DFT results

DFT (r2SCAN) predicts that a Zn atom (bonded to 5 O; to 4 O without the defect; 3.54 Å from the defect) at an O vacancy (charge +2; the missing O was bonded to 3 In and 1 Ga; nearest metals Ga at 2.1 Å, In at 2.4 Å, In at 2.4 Å, In at 2.6 Å and In at 3.1 Å) in amorphous InGaZnO4 with a low mass density of 5.53 g cm⁻³ (remark: not checked against measurements; a learned potential made the glass; without the cell's charged background, about 0.2 eV higher per unit of positive charge; with the core hole its sign may differ) has an initial-state chemical shift of the Zn 1s binding energy from its mean in the defect-free film of 0.09 eV and a Zn 1s BE shift (initial state only, same atom, defective minus pristine) of 0.14 eV.